Computed values

ZnLi2Cl2Br2 [No. 65]; PBEsol+D3(BJ); hole mass (harmonic mean over directions): 0.699 m_e
ordered La2Se1.5S1.5 [No. 26]; N12; hole mass (harmonic mean over directions): 0.728 m_e; energy of mixing from La2S3 and La2Se3 in the Pnma structure: 13.09 meV/atom
Be8SeO7 [No. 156]; HSE06; hole mass (harmonic mean over directions): 0.750 m_e
double antiperovskite Na6OSI2; PBEsol; hole mass (harmonic mean over directions): 1.032 m_e; shear modulus (Hill average): 15.57 GPa; Young's modulus (Hill average): 38.96 GPa; elastic constant C11: 54.24 GPa; elastic constant C12: 12.00 GPa
InAgSiSe4 [No. 82]; r2SCAN+SOC (remark: doubtful); hole mass (harmonic mean over directions): 1.064 m_e
AuRb3I2 [No. 139]; LDA; hole mass (harmonic mean over directions): 1.513 m_e; shear modulus (Hill average): 6.11 GPa; Young's modulus (Hill average): 16.09 GPa; elastic constant C11: 22.87 GPa; elastic constant C12: 18.01 GPa
BiCu2LaO2S2 [No. 99]; HSE06 (remark: doubtful); hole mass (harmonic mean over directions): 1.406 m_e
In3GaBi4S4 [P1]; BEEF-vdW; hole mass (harmonic mean over directions): 0.230 m_e; energy of mixing from InBiS and GaBiS in the C2/m structure: 0.884 meV/atom
ZnPtGe4N4 [No. 132]; r2SCAN+rVV10 (remark: doubtful: it relaxed to a cell whose proportions differ from the given one's by over 8%); hole mass (harmonic mean over directions): 1.594 m_e
K2TeBr3Cl3 [No. 8]; r2SCAN+rVV10; hole mass (harmonic mean over directions): 1.417 m_e
SrBa3Si2S8 [No. 5]; rev-vdW-DF2; hole mass (harmonic mean over directions): 1.245 m_e
ZnSiO3 (zinc metasilicate) [No. 38]; r2SCAN (remark: doubtful); hole mass (harmonic mean over directions): 1.866 m_e
PbBaS2 [No. 6]; r2SCAN; hole mass (harmonic mean over directions): 0.491 m_e
PbK2STe [No. 11]; PBEsol; hole mass (harmonic mean over directions): 0.605 m_e; shear modulus (Hill average): 6.90 GPa; Young's modulus (Hill average): 17.83 GPa; highest zone-centre vibration of the computed cell: 284.9 cm⁻¹; Poisson's ratio (Hill average): 0.292; longitudinal speed of sound in a polycrystal: 2.455 km/s
Ba3SrTa2S9 [P-3m1]; r2SCAN; hole mass (harmonic mean over directions): 0.786 m_e
PtCl3I [No. 12]; rVV10 (remark: doubtful); hole mass (harmonic mean over directions): 1.548 m_e
BeHg2TeSe2 [Cmc21]; LDA (remark: doubtful: the gap is so narrow that the bands may be inverted); hole mass (harmonic mean over directions): 0.249 m_e
BaMgTe2 [Pnma]; PBEsol+D3; hole mass (harmonic mean over directions): 0.487 m_e
ThLi2GeS4 [No. 10]; PBEsol; hole mass (harmonic mean over directions): 0.358 m_e; shear modulus (Hill average): 26.36 GPa; Young's modulus (Hill average): 66.88 GPa; highest zone-centre vibration of the computed cell: 304.4 cm⁻¹; Poisson's ratio (Hill average): 0.269; longitudinal speed of sound in a polycrystal: 4.253 km/s
IrAgS2 [No. 166]; r2SCAN; hole mass (harmonic mean over directions): 0.667 m_e
ordered AlAs0.625Sb0.375 [No. 160]; optPBE-vdW; hole mass (harmonic mean over directions): 0.281 m_e
Na2TeCl4I2 [No. 87]; PBEsol (remark: doubtful); hole mass (harmonic mean over directions): 0.121 m_e
YSbO3 [No. 160]; HLE17; hole mass (harmonic mean over directions): 2.645 m_e
B6NP5 [No. 156]; PBEsol; hole mass (harmonic mean over directions): 0.347 m_e; shear modulus (Hill average): 139.2 GPa; Young's modulus (Hill average): 332.6 GPa; elastic constant C11: 350.2 GPa; elastic constant C12: 126.5 GPa
AlLiRbCsH6 [No. 156]; WC; hole mass (harmonic mean over directions): 1.032 m_e
AcLi2BSe3S [No. 8]; PBEsol; hole mass (harmonic mean over directions): 0.606 m_e; shear modulus (Hill average): 29.95 GPa; Young's modulus (Hill average): 76.59 GPa; highest zone-centre vibration of the computed cell: 634.6 cm⁻¹; energy of mixing from Li2AcBS4 and Li2AcBSe4 in the I-42m structure: 3.050 meV/atom; Poisson's ratio (Hill average): 0.279
Au3K2CsBr6 [No. 12]; r2SCAN (remark: doubtful); hole mass (harmonic mean over directions): 2.042 m_e
Cd2Ca2Sr2As2SbP [No. 8]; SOGGA; hole mass (harmonic mean over directions): 0.221 m_e; energy of mixing from SrCaCdAsSb and SrCaCdAsP in the Cmc21 structure: 13.31 meV/atom
AuSiAs [No. 160]; r2SCAN (remark: doubtful); hole mass (harmonic mean over directions): 0.259 m_e
AuSbS2 [No. 2]; PBEsol; hole mass (harmonic mean over directions): 0.398 m_e; shear modulus (Hill average): 9.55 GPa; Young's modulus (Hill average): 24.67 GPa; Poisson's ratio (Hill average): 0.292; longitudinal speed of sound in a polycrystal: 2.274 km/s; transverse speed of sound in a polycrystal: 1.232 km/s
AuCNS [No. 160]; r2SCAN; hole mass (harmonic mean over directions): 0.603 m_e
Cd3As2O8 [No. 2]; r2SCAN+rVV10; hole mass (harmonic mean over directions): 1.690 m_e